Calculated properties

KAgBr2 [P-3m1]; HSE06@PBE; computed band gap: 3.6 eV
PbBi [C2/m]; DFT-r2SCAN; volume: 34 Å³/atom